{"formula": "monoclinic ZrO2", "sg": "P21/c", "case": "Se on O's site, on the O site with 3 Zr neighbours at a mean 2.09 Å, net spin 1 μB at charge +1 and 0 μB at charge 0", "xc": "DD-r²SCAN", "remark": "it has rearranged away from the named sites; one charge is never the lowest (negative U)", "E(+/0) - E_VBM [eV]": 2.33, "E_CBM - E(+/0) [eV]": 3.68}
{"formula": "Si_2O≡Si dangling bond near the Si(001)/Al2O3 interface", "case": "0.6 Å into the Si from interface 2, the lower (001) face of Si against Al2O3, total charge 0, reaction: Si• + HF → Si-F + H", "xc": "DFT-r2SCAN", "remark": "one path at one site in one model; the released atom ends up bonded, not free; an end point may not be fully relaxed; more than one step, with one saddle converged; the path dips below its start; only H's modes are counted; not checked against measurements", "zero-point energy contribution to the forward reaction barrier for hydrogen (¹H) [eV]": -0.239, "ZPE correction to the forward barrier (D) [eV]": -0.169, "change in reverse barrier height due to zero-point energy, H case [eV]": -0.112, "zero-point vibrational energy correction to the reverse activation barrier, deuterium isotope [eV]": -0.080, "ZPE(final state) − ZPE(initial state), H isotope [eV]": -0.126, "zero-point vibrational energy (ZPVE) correction to the energy of reaction, deuterium case [eV]": -0.089}
{"formula": "molybdenum silicide Mo3Si", "sg": "#223", "case": "single additional Ag atom, on a Si site, having kicked out the Si atom", "xc": "DFT-r2SCAN", "Bader charge on Ag [e]": -0.74, "local magnetic moment on Ag [μB]": 0, "defect relaxation volume [Å^3]": 25.4, "shortest Ag-Si interatomic distance [Å]": 2.38, "shortest Ag-Mo interatomic distance [Å]": 2.74}
{"formula": "cubic ZnTe", "case": "Li_i, optimal growth conditions for doping, Li at -1.23 eV on a chemical-potential scale where the pure element is 0", "xc": "r²SCAN+rVV10 with HSE06 band edges", "remark": "a lower state may be missing; not checked against measurements", "E_f(q = +1, E_F = E_VBM) [eV]": -0.42, "defect formation energy E^f for a mid-gap Fermi level [eV]": 0.74}
{"formula": "a bilayer of GaSe-type Ga2SSe (Se-Ga-Ga-S from the bottom) on GaSe-type Ga2SSe (S-Ga-Ga-Se from the bottom) in AbbA CbbC stacking", "case": "sites lettered from the bottom, anions in capitals", "xc": "DFT (LDA)", "remark": "not checked against measurements", "theoretical energy gap [eV]": 1.74}
{"formula": "monoclinic ZrO2, space group P21/c, with Ba on 3.12% and W on 3.12% of cation sites", "case": "fully relaxed Zr30BaWO64 supercell, one special quasi-random structure", "xc": "DFT-PBEsol", "remark": "not checked against measurements", "E − E_Pca2_1 [meV per formula unit]": -40.1}
{"formula": "Ru-Al compound RuAl", "sg": "#221", "case": "vacancy-assisted Mo migration, from substitutional Mo on the Ru sublattice plus an Ru vacancy, the most stable pair having Mo on an Al site", "xc": "optB86b-vdW on r²SCAN geometries", "remark": "not checked against measurements; an upper bound; activation energies built on it missed their lab check", "3D migration barrier [eV]": 2.49, "highest saddle-point energy for solute jumps, relative to the most stable solute–vacancy pair [eV]": 1.86}
{"formula": "InMe3 adsorbed on InP(100)-(2×2), ending in P dimers with one H each", "case": "coverage 0.72 per nm², intact", "xc": "rev-vdW-DF2//r²SCAN+rVV10", "remark": "not checked against measurements; at best metastable, as a reacted form is lower in r2SCAN+rVV10", "E_ads (negative for stable adsorption) [eV]": -0.85}
{"formula": "reaction Cr(C6H6)(CO)3(g) → Cr(CO)3(g) + C6H6(g)", "xc": "ωB97M-V//ωB97X-D3(BJ)", "remark": "not checked against measurements; the double hybrid and the other functionals disagree; a ground state's spin is unsure", "energy required to break the bond at T = 0 K [eV]": 2.68}
{"formula": "elementary step cyclo[CH2CH2CH2CH2CH2CH2CH2CH2]* → cyclo[CH2CH2CH2CH2CH2CH2CH2CH]* + H* on the Pt(111) surface", "xc": "RPBE//rev-vdW-DF2", "apparent activation energy relative to the gas-phase reactant [eV]": 1.41}
{"formula": "orthorhombic Hf0.5Zr0.5O2(100) on amorphous SiO2", "case": "O atom (bonded to 1 Zr at 2.05 Å, 2 Hf at 2.08 to 2.20 Å and 1 La at 2.73 Å; bonded to the added La; 2.8 Å into the orthorhombic Hf0.5Zr0.5O2 from the interface) at an O vacancy with 2 La in place of Zr and Hf beside it (charge 0; 0.8 Å into the orthorhombic Hf0.5Zr0.5O2 from the interface) in a stack", "xc": "HSE06 ΔSCF", "remark": "atoms' shifts narrowly missed their lab check; one small model of the interface; the alloy is an ordered stand-in", "O 1s core-level shift (CLS) referenced to the same atom in the defect-free cell [eV]": -0.51}
{"formula": "calcium fluoride CaF2", "sg": "#225", "case": "(V_Ca–Zn_Ca) defect complex, minimum-energy geometry along the jump path", "xc": "DFT-HSE06", "remark": "a rival form or path lies close; not checked against measurements", "minimum principal component of the elastic dipole tensor, charge state -2, Fermi level at the valence band maximum (positive for expansion) [eV]": 5.3, "middle eigenvalue of the elastic dipole tensor, charge state -2, E_F at the valence band maximum (positive for lattice expansion) [eV]": 7.1, "highest elastic dipole principal value for the defect with charge -2, Fermi level at the top of the valence band (expansion positive) [eV]": 8.2}
{"formula": "freestanding ZrO2 membrane with (001) faces and 6 cation layers, derived from the polar oIII polymorph (Pca2_1)", "case": "c-axis polarization, 1×2 cell (53 Å²) containing 1 O vacancy and 2 Ga in place of Zr, the dopants in the outermost cation plane on the P− side, with 2 OH⁻ adsorbed on P+ and 2 H⁺ on P−", "xc": "one-shot HSE06 on r²SCAN+rVV10 orbitals and geometries", "remark": "not checked against measurements", "dopant solution energy per Ga atom, β-Ga2O3 consumed and monoclinic ZrO2 released [eV per Ga]": -0.008}
{"formula": "Al2O3 on GaN(0001)", "case": "Ga atom (bonded to 1 O at 1.91 Å and 3 N at 1.95 to 1.97 Å; 5.2 Å from the defect's centre; 0.8 Å into the GaN from the interface at the Ga face (0001) of GaN) at a Ga vacancy (charge +3; 6.1 Å into the GaN from the interface at the Ga face (0001) of GaN) in a stack", "xc": "PBEsol ΔSCF on HSE06 geometries", "remark": "atoms' shifts narrowly missed their lab check; one small model of the interface; the glass has partly ordered; atoms move off their sites", "Ga 2p BE shift (reference: mean line position inside defect-free GaN) [eV]": 1.25, "gallium 2p chemical shift excluding final-state screening, referred to the average photoemission line inside the GaN without the defect [eV]": 1.02, "Ga 2p final-state shift vs. the average peak position in the interior of the pristine GaN [eV]": 0.23}
{"formula": "a-In–Ga–Zn–O with cation ratio In:Ga:Zn = 3:1:1", "case": "O atom (bonded to 4 Zn; 3.21 Å from the defect) at an O vacancy with one H 2.1 Å away (charge -1; as H on metal; the missing O was bonded to 1 In and 3 Zn; the metals nearest to the vacant site are Zn at 1.6 Å, Zn at 1.9 Å, In at 2.0 Å, Zn at 2.7 Å and Zn at 3.3 Å)", "xc": "DFT-r2SCAN", "remark": "such values missed their lab check; a learned potential made the glass; it may ionize in a larger cell; metals trap two of the electrons, and in HSE06 such forms are almost never as stable as charge +1", "¹⁷O quadrupolar coupling constant C_Q [MHz]": 1.99, "asymmetry parameter of the nuclear quadrupole interaction": 0.70}
{"formula": "bixbyite In2O3", "sg": "Ia-3", "case": "Zn on In's site next to Zn on In's site, charge -1, spin 1/2, on the In site with 6 O at a mean 2.18 Å and the In site with 6 O at a mean 2.19 Å, about C1 symmetry, nucleus: Zn with 6 O at 2.07 to 2.25 Å, part of the defect, 2.07 Å from the atom with the most spin", "xc": "DD-PBE0 on HSE06 geometries", "remark": "this charge is never the stable one; the sign means little, as η is near 1", "C_Q(⁶⁷Zn) [MHz]": 10.3}
{"formula": "bare Co(0001)", "case": "surface Co atom (bonded to 9 Co, and to Cl of the adsorbate; 0.1 Å above the adsorbate-free surface's top heavy atom; one of 8 alike) beside the adsorbed product of the step TaCl5 → TaCl4* + Cl*, coverage 1.19 per nm²", "xc": "r²SCAN+rVV10", "remark": "the product may have lower forms", "lower end of the Co–Co bond-length range [Å]": 2.41, "longest Co–Co bond length [Å]": 2.48, "cobalt–chlorine bond distance to the adsorbate [Å]": 2.57}
{"formula": "reactant complex of the gas-phase ligand exchange Cu(P(CH3)3)(acac) + Zn(C2H5)2 → Cu(P(CH3)3)(C2H5) + Zn(C2H5)(acac)", "case": "singlet; acac: acetylacetonate", "xc": "PBE0-D3(BJ)//ωB97X-D3(BJ)", "remark": "not checked against measurements", "enthalpy relative to the separated reactants at 298 K [kJ/mol]": -64.0}
{"formula": "diamond-cubic Ge", "case": "Cr_Ge, neutral defect with 2 unpaired electrons", "xc": "HSE06 (partly with r²SCAN force constants) + T-matrix", "remark": "not checked against measurements; leaves out scattering by the defect's spin or reorientation; from a small supercell, whose images affect the defect strongly", "lowest resonant phonon-scattering frequency, sharp or broad, from the scattering phase shifts [THz]": 1.9}
{"formula": "sapphire (Al2O3)", "case": "(Cu_i–Ca_Al) defect complex, charge 0, atom: Cu with 6 O at 2.01 to 2.13 Å and 2 Al at 2.17 to 2.29 Å, part of the defect", "xc": "r²SCAN ΔSCF", "remark": "such values missed their lab check, which had only other elements", "Cu 2p BE shift referenced to the copper-on-aluminum defect with charge -2 [eV]": 2.44, "initial-state Cu 2p binding-energy shift with respect to the Cu_Al defect with charge -2 [eV]": 2.39, "core-hole screening contribution to the Cu 2p binding-energy shift with respect to substitutional Cu_Al with charge -2 [eV]": 0.05}
{"formula": "gas-phase reaction Sn(NH2)Cl3 + NH3 → Sn(NH2)2Cl2 + HCl", "xc": "ωB97M-V//ωB97X-D3(BJ)", "heat of reaction ΔH at 298 K [kJ/mol]": 67.2, "ΔG of reaction at 100 °C and 1 bar [kJ/mol]": 68.6, "ΔG of reaction at 200 °C and 1 bar [kJ/mol]": 68.4, "ΔG of reaction at 300 °C and 1 bar [kJ/mol]": 68.0, "ΔG of reaction at 400 °C and 1 bar [kJ/mol]": 67.3}
{"formula": "first transition state (TS1) along the pathway by which HCl breaks the Al–Sb bond of AlCl2(H2O)-SbH2 (a cluster representing AlSb) in water", "case": "3 further explicit waters, etchant at 1 mol/L, its parts already together, direct path with no adduct; at this point: H transfer", "xc": "ωB97M-V/SMD//B3LYP-D4", "WBI of the Al–Sb bond to the leaving group": 0.79, "partial charge on the central Al from IAO population analysis [e]": 0.98, "IAO atomic charge on the departing Sb atom [e]": 0.25}
{"formula": "alpha-quartz SiO2", "sg": "P3221", "case": "Mg on Si's site next to a vacancy of O, net spin 1 μB at charge +1 and 0 μB at charge 0", "xc": "DFT-r2SCAN", "remark": "from an extrapolated curve; such barriers missed their lab check, and real ones can be far lower", "hole capture barrier E_b (classical, CCD, initial charge state q = 0) [eV]": 0.00}
{"formula": "wurtzite AlN with Mg on 8.33% of the cation sites and V on 4.17% of the cation sites", "case": "stress-free, one quasi-random Al42Mg4V2N48 cell, lowest unconstrained path found for polarization reversal in 48 formula units", "xc": "r²SCAN+rVV10", "V_TS per cation [Å^3]": 21.54, "saddle-point c/a ratio": 1.606, "theoretical energy gap (at the transition state) [eV]": 1.49}
{"formula": "a-In–Ga–Zn–O with cation ratio In:Ga:Zn = 1:3:6", "case": "Zn atom (neighbours O at 1.90, 1.91, 2.05 and 2.09 Å; nearest metal Zn at 2.88 Å; 2.42 Å from the defect) at interstitial H (charge +1; as a hydroxyl; nearest metals Zn at 2.3 Å, Zn at 2.4 Å, Zn at 2.8 Å, Zn at 2.9 Å and In at 2.9 Å)", "xc": "HSE06 ΔSCF on r²SCAN geometries", "remark": "not checked against measurements; a learned potential made the glass; without the cell's charged background, about 0.2 eV higher per unit of positive charge", "XPS chemical shift ΔE_b of the Zn 2p level relative to its mean in the defect-free film [eV]": -0.05}
{"formula": "gaseous SiH(OH)3", "case": "name: trihydroxysilane", "xc": "binary-encounter-Bethe (BEB) theory on Hartree-Fock orbitals with an ωB97M-V threshold", "remark": "this method missed its lab check; its ionization threshold is unsure", "peak value of the total electron ionisation cross-section Q_ion [Å²]": 7.88}
{"formula": "GaN(0001) with a mixed termination of 75% Ga–NH2 and 25% Ga–NH3, after Br replaces 1.0 × 10¹⁴ NH2 per cm²", "case": "reaction NH2(surface) + HBr(g) → Br(surface) + NH3(g), surface unit cell of 1.05 nm²", "xc": "r²SCAN+rVV10", "remark": "not checked against measurements; the polar slab has an unscreened field", "mean energy change of the reaction on going from zero to this coverage [eV]": -1.29}
{"formula": "a-HfO2 with 6.7 surface OH sites per nm²", "case": "band of the torsion of OH bonded to Hf (one mode per cell) at the reacting site before the step O-H* + MoO2Cl2 → O-MoO2Cl* + HCl, 1.2 nm² supercell", "xc": "rev-vdW-DF2", "remark": "not checked against measurements; one small patch, and a learned potential made the glass", "infrared band strength per cell for out-of-plane polarisation [km/mol]": 30}
{"formula": "a-InGaZnO4 with 6.9 surface OH sites per nm²", "case": "band of the O-H stretch of OH bonded to Ga and In (2 modes per cell) at the reacting site before the step O-H* + AlMe3 → O-AlMe2* + CH4, 1.2 nm² supercell", "xc": "DFT-PBEsol", "remark": "not checked against measurements; one small patch, and a learned potential made the glass", "infrared band strength per cell for out-of-plane polarisation [km/mol]": 41}
{"formula": "zirconium nitride ZrN", "sg": "#225", "case": "He bound to the N vacancy, 3 Zr and 3 N around He, counting the energy to form the vacancy, He dissolved from its own gas, removed N placed in a pure N reservoir", "xc": "DFT-r2SCAN", "remark": "not checked against measurements", "dissolution energy neglecting zero-point vibrations [eV]": 6.61, "zero-point-corrected energy of solution ΔE_sol [eV]": 6.71}
{"formula": "Ga2O3 with an amorphous structure", "case": "Ga atom (bonded to 4 O; 2.41 Å from the defect) at interstitial H (charge -1; as H on metal; nearest metals Ga at 1.5 Å, Ga at 2.4 Å, Ga at 3.1 Å, Ga at 3.2 Å and Ga at 3.3 Å)", "xc": "HSE06 on r²SCAN geometries", "remark": "such values missed their lab check; a learned potential made the glass; usually not the lowest form at this charge; the sign means little, as η is near 1", "C_Q (e²qQ/h) of ⁷¹Ga [MHz]": -10.9}
{"formula": "the aqueous cleavage of the Cd-Se bond of Cd(OH)(H2O)2-SeH (a cluster model of CdSe) by acid hydrolysis with H3O⁺", "case": "3 further explicit waters, etchant at 1 mol/L, hydrolysis", "xc": "r²SCAN-D4/SMD//B3LYP-D4", "remark": "this method missed its lab check; a structure keeps a stray imaginary mode; includes the metal's uptake of water; the metal may hold too few waters", "Gibbs energy of the transition state relative to the separated reactants (2 Cd-O bonds form and Cd-Se breaks, 25 °C) [kJ/mol]": -3.7}